Calculated properties

crystal & symmetry & system & method & remark & result \\
\hline
silver copper gallium oxide AgCuGa2O4 & P-6m2 & T/K = 300 & r²SCAN & - & force from third-order IFCs as % of that from second-order IFCs at classical thermal displacements 16; four-phonon percentage of the total scattering rate of heat-carrying phonons 8; coherences' conductivity κ_C as a percentage of total lattice thermal conductivity 1 \\
wurtzite indium phosphide & - & electrons in the conduction band & PBEsol on HSE06 bands+SOC & - & 300 K drift mobility 4300 cm2/V·s; weighted carrier mobility at 300 K 120 cm2/V·s; diffusivity at 300 K 110 cm²/s; momentum relaxation time at 300 K 250 fs; relative contribution of the acoustic branches to electrical resistivity (nearest 5%) 0.00; conductivity mass (300 K) 0.10 m₀ \\
Ti-Mn-Pt-Al compound TiMnPtAl & F-43m & T/K = 600 & r²SCAN & - & median mean free path of heat-carrying phonons 37 nm; median speed of heat-carrying phonons 3.0 km s⁻¹; median lifetime of heat-carrying phonons 10 ps \\
gallium aluminum oxide GaAlO3 & R32 & - & r²SCAN & - & 1D RMS atomic displacement (O, 0 K) 4.8 pm; 1D RMS atomic displacement (O, 300 K) 6.0 pm; 1D RMS atomic displacement (Al, 0 K) 4.2 pm; 1D RMS atomic displacement (Al, 300 K) 5.6 pm; 1D RMS atomic displacement (Ga, 0 K) 3.4 pm; 1D RMS atomic displacement (Ga, 300 K) 5.6 pm \\
strontium chromium tantalum oxide Sr4CrTaO8 & Cmmm & T/K = 600 & r2SCAN+U & - & a-axis phonon thermal conductivity κ_ph 2.5 W m-1 K-1; b-axis lattice thermal conductivity 2.0 W m-1 K-1; κ_L,c 2.3 W m-1 K-1 \\
Al3AsTe3 & Cm & electrons in the conduction band & r2SCAN+SOC & The undoped crystal's own electrons and holes change the coefficient by 10 μV/K or more up to 10¹⁸ per cm³ at 900 K, and the second set's often at heavier doping and lower temperature too. Those values hang on the gap, and on giving electrons and holes the same relaxation time. r2SCAN usually makes a gap too narrow. HSE06 gives these bands a gap of 1.13 eV & S (900 K, doping 1e+18 cm⁻³) -411 μV/K; S (900 K, doping 1e+19 cm⁻³) -438 μV/K; S (900 K, doping 1e+20 cm⁻³) -254 μV/K; S (900 K, doping 1e+21 cm⁻³) -110 μV/K \\
CaP2N4 & Cc & electrons in the conduction band & r2SCAN+SOC & - & S (300 K, doping 1e+18 cm⁻³) -529 μV/K; S (300 K, doping 1e+19 cm⁻³) -334 μV/K; S (300 K, doping 1e+20 cm⁻³) -166 μV/K; S (300 K, doping 1e+21 cm⁻³) -93 μV/K \\
calcium hafnium vanadium oxide CaHfV2O8 & I-4m2 & - & r²SCAN & - & powder SHG coefficient 1.78 pm/V; maximum second-order NLO coefficient d for co-polarized fundamental and SH waves 2.43 pm/V; Miller coefficient 0.049 pm/V \\
cesium iron sulfide CsFeS2 & Immm & - & r2SCAN+rVV10 and HSE06 & - & frequency of the most intense IR-active phonon 314 1/cm; intensity of the strongest infrared line 358 km/mol; ΣI_IR 667 km/mol; frequency of the highest polar LO mode 401 1/cm \\
Zn2SnSiN4 & I-4 & at 300 K & r²SCAN & - & frequency at 50% cumulative lattice thermal conductivity for 100 nm grains 97 1/cm; frequency at 90% cumulative lattice thermal conductivity for 100 nm grains 160 1/cm \\
GaOCl & Pmmn & at 600 K & r2SCAN+rVV10 & - & frequency at 50% cumulative lattice thermal conductivity for 100 nm grains 81 1/cm; frequency at 90% cumulative lattice thermal conductivity for 100 nm grains 289 1/cm \\
ordered Sb2Se2.625S0.375 & P-1 & mobile holes (h⁺) & r2SCAN+SOC & The undoped crystal's own electrons and holes change the coefficient by 10 μV/K or more up to 10¹⁸ per cm³ at 900 K, and the second set's often at heavier doping and lower temperature too. Those values hang on the gap, and on giving electrons and holes the same relaxation time. r2SCAN usually makes a gap too narrow & S (300 K, doping 1e+18 cm⁻³) 590 μV/K; S (300 K, doping 1e+19 cm⁻³) 392 μV/K; S (300 K, doping 1e+20 cm⁻³) 194 μV/K; S (300 K, doping 1e+21 cm⁻³) 8 μV/K \\